DFT results

## Al4NP3 (P-4m2)
DFT (PBEsol) results
lowest optical phonon at the zone centre (negative if imaginary): 106.8 cm⁻¹

## Tl3MgBa (I-4m2)
rSCAN results
remark: doubtful: it includes the strain energy of another functional's geometry
energy of formation: -0.3 eV/atom